First-principles data

Rh$_4$AuAl$_5$ [P4/mmm] by r2SCAN -> DOS at E$_F$ with SOC 0.25 per eV per atom
Zn2Ta2O7 [C2/c] by HSE06 -> calculated bandgap energy 5.44 eV
BiMnPaO$_6$ [P312] by r2SCAN+U shifted to the HSE06 gap -> calculated absorption threshold measured from the band-gap energy 0.32 eV, threshold energy for direct absorption of 10 per micrometer 3.16 eV, α at 589 nm (direct transitions only) 2.4 per μm, ideal solar cell efficiency for a 0.5 μm thick absorber with direct absorption only 17.8 %
ScPd$_5$ [Cmmm] by r2SCAN -> V$_{zz}$ at the Sc nucleus 0.60 ×10²¹ V/m², scandium electric field gradient (EFG) asymmetry parameter 0.22, magnitude of e²qQ/h at the Sc site 3.21 MHz, highest pure quadrupole resonance frequency of scandium 0.685 MHz
K3NdSi2O7 [P63/mcm] by r2SCAN -> average net Bader charge per K atom 0.86 e, average net Bader charge per Nd atom 2.27 e, average net Bader charge per Si atom 3.31 e, average net Bader charge per O atom -1.64 e
Ho5Co4Si14 [P21/c] by r2SCAN -> unscreened plasma frequency 1.90 eV, RMS Fermi velocity 2.74 ×10⁵ m/s, ρ$_0$ × λ 41.6 ×10⁻¹⁶ Ω m², minimum plasma frequency 0.94 eV, largest principal value of ω$_p$ 2.25 eV, ρλ product along the best axis 28.3 ×10⁻¹⁶ Ω m²
KCdRuCl$_6$ [P312] by r2SCAN+rVV10 -> max. atomic-sphere spin moment m$_s$ 0.73 μ_B
SrPd4Ge12 [Im-3] by r2SCAN -> free-carrier plasma energy without interband screening 3.43 eV, lowest plasmon energy ħω_pl 16.50 eV, localized surface plasmon resonance quality factor −ε$_1$/ε$_2$ at 633 nm 0.06, opaque-surface solar absorptance α$_{sol}$ 34 %, fraction of daylight transmitted by a 10-nm-thick film 18 %, mean imaginary part of the interband dielectric function from 800 to 2500 nm 60